Calculated properties

With r2SCAN meta-GGA, we obtain for CuPt-ordered AlGaAs$_2$ (remark: doubtful: it includes the strain energy of another functional's geometry) an E$_f$ of -0.54 eV per atom.

Calculations on a sheet of CuMg$_3$Cl$_8$ (space group #10) (thickness 1 layer) with DFT-LDA yield a net magnetization of 0.02 μ_B/atom.

Calculations on a (001) film of CuNi$_3$Pt$_2$ (~12 Å thick ({101} of the parent tetragonal lattice), outermost Ni replaced by Ir) with DFT (PBE) yield a net magnetization of 0.24 μ_B/atom.

Calculations on a neutral bromine vacancy defect (6-fold site) in LiCsBr$_2$ (space group #129) (32 atoms/cell) with DFT (PBEsol) yield a cell spin magnetic moment of 0.996 Bohr magnetons and a maximum site-projected spin moment of 0.026 Bohr magnetons.

Calculations on a neutral silicon vacancy defect (site 4 of 5) in SiGe (space group #44) (50 atoms/cell) with DFT (PBE) yield an average outward displacement of the defect's nearest neighbors of -0.163 Å and a maximum host-atom displacement Δr$_{max}$ of 0.267 Å.

Calculations on the (11$\bar{2}$0) silver aluminum ditelluride surface (space group #156) (thickness t = 6.6 Å) with DFT (PBEsol) yield an ionisation energy of 5.18 eV.

With DFT-LDA, we obtain for a sheet of MoSeTe (space group P63mc) (3 layers) (remark: doubtful) an electron affinity (EA) of 5.39 eV.

With PBE+D3(BJ), we obtain for a neutral oxygen vacancy defect (next to 3 Ge and 1 Mg) in magnesium metagermanate (space group #12) (30-atom simulation cell, with respect to the elemental phases) (remark: doubtful: it includes the strain energy of another functional's geometry) a ΔE$_f$ of 4.26 eV.

With SevenNet-0 (machine-learned potential), we obtain for a tin substitutional on aluminum (11-fold site) in Al$_3$Pt$_2$ (space group #164) ((0001)-oriented, in-plane biaxial strain of -0.8%, 1 of 27 sites doped) a substitutional energy of 1.20 eV.

With DFT (PBEsol), we obtain for a sheet of SbVTeSe$_3$ a mean NN distance of 2.558 Å, a z$_{max}$ − z$_{min}$ of the atomic positions of 3.409 Å, a lattice parameter a of 3.497 Å, a length of lattice vector b of 6.864 Å, an average distance from Se to its 3 nearest neighbors of 2.599 Å and an average distance from Te to its 3 nearest neighbors of 2.909 Å.

With vdW-DF-cx, we obtain for an arsenic substitutional on selenium (site 1 of 3) in Ga$_3$InSe$_3$S (space group #156) (substituted fraction x = 1/12) (remark: doubtful: it includes the strain energy of another functional's geometry) a substitutional energy of 1.50 eV.

With DFT (PBEsol), we obtain for a sheet of Janus PtSSe (space group #156) (thickness 1 layer) (remark: doubtful) an ionisation energy of 6.15 eV.